First-principles data

trigonal Ga2AlAs3 (P3m1) ((10-10)-plane biaxial strain: -0.8%) was studied in PBE, where its lattice parameter c equals 9.888 Å, its crystallographic density D_x equals 4.591 g/cc, its average distance from each atom to its closest neighbor equals 2.477 Å, its minimum distance from Ga to its nearest neighbors equals 2.480 Å, its maximum distance from Ga to its first-shell neighbors equals 2.494 Å and its ε_zz (z normal to the (10-10) plane) equals 0.484 %.
Within LDA, Ti2S3Te (P3m1) is found to have a density of states within about 0.2 eV of the Fermi energy of 0.663 states/eV per atom.
B2 cobalt aluminide (Pm-3m) (pressure: 5 GPa) was studied in BLYP, where its mean atomic volume equals 12 Å³/atom.
A two-dimensional crystal of In2TeSe (in-plane uniaxial ε = +1%, ⊥ shortest lattice translation) was studied in r²SCAN, where its computed energy gap equals 1.5 eV.